Simulation summary

LDA run on As2B4PSb (11-20) surface (space group R3m), 8.5 Å film (remark: doubtful: it includes the strain energy of another functional's geometry) finished: specific surface energy = 1.60 J m-2
GGA-PBEsol run on AlAuCuMn (110) surface (space group F-43m), 6.5 Å film finished: specific surface energy = 1.45 J m-2
r2SCAN+SOC run on NbSi4Ti (100) surface (space group C2/m), 13.6 Å film (remark: doubtful: it includes the strain energy of another functional's geometry) finished: specific surface energy = 1.64 J m-2
r²SCAN run on La4Sc (space group I4/mmm), (101) surface, 3.6 Å film finished: specific surface energy = 1.00 J m-2
GGA-PBEsol run on Ti3Rh4Au (space group R-3m), (10-10) surface, 6.3 Å film finished: specific surface energy = 2.22 J m-2
r²SCAN run on AlNi5 (001) surface (space group Pmmn), 9.9 Å film finished: specific surface energy = 2.37 J m-2
HISS run on Ag8Al (100) surface (space group I4/mmm), 4.3 Å film (remark: doubtful: it includes the strain energy of another functional's geometry) finished: specific surface energy = 0.97 J m-2
GAM run on ZrTi2Ru3 (space group P4/mmm), (110) surface, 6.6 Å film (remark: doubtful: it includes the strain energy of another functional's geometry) finished: specific surface energy = 2.67 J m-2
r²SCAN run on InAu2Sb (space group R-3m), (11-20) surface, 8.3 Å film finished: specific surface energy = 0.55 J m-2
vdW-DF2 run on AlIrNiY2 (100) surface (space group Imm2), 8.3 Å film (remark: doubtful: it includes the strain energy of another functional's geometry) finished: specific surface energy = 1.16 J m-2
r²SCAN run on AuGa3Rh (110) surface (space group C2/m), 8.7 Å film (remark: doubtful: the cells may differ in a second way, such as a distortion that only some of them made, so their differences needn't come from the stated change) finished: specific surface energy = 0.79 J m-2
LDA+U+SOC run on Cl3Pu (0001) surface (space group P6_3/m), 8.3 Å film (remark: doubtful: it includes the strain energy of another functional's geometry) finished: specific surface energy = 0.56 J m-2
HSE06 run on Ti6C2N (space group P42/mnm), (100) surface, 9.9 Å film (remark: doubtful: it includes the strain energy of another functional's geometry) finished: specific surface energy = 2.97 J m-2
PET-MAD-S 1.6 (machine-learned potential) run on CuZn3Ga (space group Cmcm), (010) surface, 5.7 Å film finished: specific surface energy = 0.97 J m-2
GGA-PBEsol run on Hf2Mg3N6Ti (100) surface (space group C2/m), 6.6 Å film finished: specific surface energy = 1.23 J m-2
N12 run on Be4CdTe5 (100) surface (space group I-4m2), 8.1 Å film (remark: doubtful: it includes the strain energy of another functional's geometry) finished: specific surface energy = 0.33 J m-2
r²SCAN run on BaO3Zr (10-10) surface (space group R-3c), 5.1 Å film finished: specific surface energy = 1.30 J m-2
HSE12 run on MoNbV2 (110) surface (space group P4/mmm), 6.5 Å film (remark: doubtful: it includes the strain energy of another functional's geometry) finished: specific surface energy = 2.81 J m-2
HSE06 run on LaSb (110) surface (space group P4/mmm), 14.6 Å film (remark: doubtful: it includes the strain energy of another functional's geometry) finished: specific surface energy = 0.69 J m-2
BEEF-vdW run on Al2GaLaPd (010) surface (space group Imm2), 8.7 Å film (remark: doubtful: it includes the strain energy of another functional's geometry) finished: specific surface energy = 1.18 J m-2
HSE06 run on Ga2InRhSc4 (10-10) surface (space group R-3m), 6.8 Å film (remark: doubtful: it includes the strain energy of another functional's geometry) finished: specific surface energy = 1.30 J m-2
r²SCAN run on CuGa3La (100) surface (space group I4mm), 4.2 Å film finished: specific surface energy = 1.15 J m-2
HSE06 run on O6Ta2Zn (100) surface (space group Imm2), 5.6 Å film finished: specific surface energy = 0.75 J m-2
GGA-PBEsol run on Cl3RbSn (100) surface (space group P2_1/m), 11.0 Å film finished: specific surface energy = 0.13 J m-2